DFT results

monoclinic ordered CuIn<sub>0.75</sub>Al<sub>0.25</sub>O<sub>2</sub> in P2/m (at 6 GPa) was studied in DFT-r2SCAN, where its effective mass of electrons equals 0.52 m_0.